DFT results

r2SCAN predicts that double perovskite Ba2ZnMoO6 has a median energy of the optical transitions of 7.272 eV. SevenNet-l3i5 (machine-learned potential) predicts that Mg3Al2S5Se in R3, rhombohedral has a bulk modulus of 40 GPa. r2SCAN predicts that In7P4Sb3 in R3m, rhombohedral has an energy of formation of -0.3 eV per atom. LDA gives UAsTe in P4/nmm, tetragonal (+1.5% biaxial strain in the (001) plane) a calculated band gap of 0.0 eV. In the lab, unstrained UAsTe (UGeTe type, I4/mmm) shows a band gap of 0 eV (metallic, no gap).